Calculated properties

SiH₃CH₃* → SiH₂CH₃* + H* on Co/Si-terminated CoSi(100) with 3.2 Me-amd per nm² (1.56 nm² cell, Me-amd: N,N'-dimethylacetamidinate) was studied in r2SCAN+rVV10//rev-vdW-DF2 (remark: the same calculation in rev-vdW-DF2 missed its lab check on clean surfaces' barriers; the layer has a lower arrangement that the search missed; the slab's lower magnetic state isn't used; the clean surface's cell may differ in width), where its transition-state destabilization relative to the clean surface, both energies referenced to the gas (positive = less stable) equals 1.15 eV. An O atom (bonded to 1 In and 2 Ga; 2.22 Å from the defect) at interstitial H (charge +1; as a hydroxyl; nearest metals Ga at 2.4 Å, Ga at 2.6 Å, In at 2.8 Å, In at 3.1 Å and Zn at 3.3 Å) in low-density a-InGaZnO₄ model with ρ = 5.24 g·cm⁻³ was studied in r²SCAN (remark: such values missed their lab check; a learned potential made the glass; includes a lasting rearrangement of the glass), where its oxygen-17 quadrupolar coupling C_Q equals 4.27 MHz and its EFG asymmetry parameter η equals 0.67.